| compound | system | theory | remark | result |
|---|---|---|---|---|
| H/O/TiN(111) with a full O layer on the next-layer N sites and an H:O ratio of 1:3, H sitting on O | reaction O-H* + MoOCl4 → O-MoOCl3* + HCl, 10 Pa gas pressure, 0.93 nm² cell | transition-state theory on optB88-vdW//r2SCAN+rVV10 | not checked against measurements; with estimated vibrations | Arrhenius activation energy of desorption of the gaseous product (250 °C) 0.46 eV; log10 of the rate constant of desorption of the gaseous product in s⁻¹ (250 °C) 10.5 |
| amorphous Si3N4 surface with 4.3 NH2 nm⁻² and 4.3 NH nm⁻² | reaction C2H3O2* + H* → AcOH at a full inhibitor layer of acetic acid (bound by AcOH + NH2* → C2H3O2* + NH3; 4.3 per nm²), simulation cell cross-section 1.16 nm² | transition-state theory on r2SCAN+rVV10 | this method missed its lab check on layers' densities and losses; its edge-sharing tetrahedra may be unusually reactive; one patch of a glass that a learned potential made; the slab has a lower form | Arrhenius activation energy of desorption of the gaseous product (250 °C) 2.11 eV; log10 of the prefactor of desorption of the gaseous product in s⁻¹ (250 °C) 18.3; log10 of the rate constant of desorption of the gaseous product in s⁻¹ (250 °C) -2.1 |
| amorphous Ta2O5 with 4.7 OH per 100 Å² of surface | reaction C4H10O3P* + H2O → BuPO3H2 + OH* at a full inhibitor layer of butylphosphonic acid (bound by BuPO3H2 + OH* → PC4H10O3* + H2O; 4.7 per nm²), 10 Pa gas pressure, 1.27 nm² cell | transition-state theory on r2SCAN+rVV10 | this method missed its lab check on layers' densities and losses; one patch of a glass that a learned potential made; the reference surface relaxed to a lower form; the slab has a lower form | Arrhenius activation energy of desorption of the gaseous product (250 °C) 1.86 eV; log10 of the prefactor of desorption of the gaseous product in s⁻¹ (250 °C) 22.0; log10 of the rate constant of desorption of the gaseous product in s⁻¹ (250 °C) 4.1 |
| amorphous TiO2 with 4.1 OH per 100 Å² of surface | reaction O-H* + Ru(dmpd)2 → O-Ru(dmpd)* + Hdmpd (Ru(dmpd)2 = bis(2,4-dimethylpentadienyl)ruthenium), 10 Pa gas pressure, 1.46 nm² cell | transition-state theory on HSE06-D3(BJ)//r2SCAN+rVV10 | not checked against measurements; one patch of a glass that a learned potential made | Arrhenius activation energy of desorption of the gaseous product (250 °C) 1.76 eV; log10 of the rate constant of desorption of the gaseous product in s⁻¹ (250 °C) 4.1 |
| amorphous SiO2 with 4.1 OH per 100 Å² of surface | reaction O-H* + CoCp(CO)2 → O-Co(CO)2* + CpH (CoCp(CO)2 = dicarbonyl(cyclopentadienyl)cobalt), 10 Pa gas pressure, 1.45 nm² cell | transition-state theory on ωB97M-V//r2SCAN+rVV10 | not checked against measurements; one patch of a glass that a learned potential made; other bonds change too; the slab has a lower form | Arrhenius activation energy of desorption of the gaseous product (250 °C) 0.57 eV; log10 of the rate constant of desorption of the gaseous product in s⁻¹ (250 °C) 10.7 |
| amorphous Al2O3 with 7.2 OH per 100 Å² of surface | reaction C5H9O2* + H2 → tBuCOOH + H* at a full inhibitor layer of pivalic acid (bound by tBuCOOH + OH* → C5H9O2* + H2O; 3.6 per nm²), 10 Pa gas pressure, 1.11 nm² cell | transition-state theory on rev-vdW-DF2//r2SCAN+rVV10 | r2SCAN+rVV10 missed its lab check on layers' densities and losses; one patch of a glass that a learned potential made; the slab has a lower form | Arrhenius activation energy of desorption of the gaseous product (250 °C) 0.97 eV; log10 of the rate constant of desorption of the gaseous product in s⁻¹ (250 °C) 9.9 |
| amorphous HfO2 with 6.7 OH per nm² | reaction [C4H9S]* + HfCp2Cl2 → Cl* + [C4H9S]Hf(C5H5)2Cl (HfCp2Cl2 = dichlorobis(cyclopentadienyl)hafnium) at a full inhibitor layer of butanethiol (bound by BuSH + OH* → C4H9S* + H2O; 3.3 per nm²), 1.19 nm² cell, gas at 10 Pa | transition-state theory on HSE06-D3(BJ)//r2SCAN+rVV10 | not checked against measurements; one patch of a glass that a learned potential made; the separated products may be too high; with estimated vibrations | Arrhenius activation energy of desorption of the gaseous product (250 °C) 1.24 eV; log10 of the rate constant of desorption of the gaseous product in s⁻¹ (250 °C) 8.6 |
| hydroxylated monoclinic ZrO2(-111) facet bearing 4.5 bridging OH groups per square nanometer | reaction [C4H11O3P]* + Ru(tmm)(CO)3 → [C4H11O3P]Ru(tmm)(CO)2* + CO (Ru(tmm)(CO)3 = tricarbonyl(trimethylenemethane)ruthenium) at a full inhibitor layer of butylphosphonic acid (bound by BuPO3H2 + OH* → PC4H10O3* + H2O; 4.5 per nm²), less one molecule per cell,, 10 Pa gas pressure, 1.33 nm² cell | transition-state theory on optB88-vdW//r2SCAN+rVV10 | not checked against measurements; the reference layer relaxed to a lower form; with estimated vibrations | Arrhenius activation energy of desorption of the gaseous product (250 °C) 0.30 eV; log10 of the rate constant of desorption of the gaseous product in s⁻¹ (250 °C) 9.2 |
| amorphous WO3 with 4.1 OH per nm² (a model of tungsten's native oxide) | reaction O-H* + HfCp2Cl2 → O-Hf(C5H5)2Cl* + HCl (HfCp2Cl2 = dichlorobis(cyclopentadienyl)hafnium), 1.46 nm² cell, gas at 10 Pa | transition-state theory on ωB97M-V//r2SCAN+rVV10 | not checked against measurements; a structure isn't fully relaxed; one patch of a glass that a learned potential made | Arrhenius activation energy of desorption of the gaseous product (250 °C) 0.37 eV; log10 of the rate constant of desorption of the gaseous product in s⁻¹ (250 °C) 11.7 |